Mg6B14O26(SO4) (space group F23) by r2SCAN meta-GGA → formation energy -2.62 eV/atom
TmNi4P2 (space group P4_2/mnm) by r2SCAN meta-GGA → formation energy -0.89 eV/atom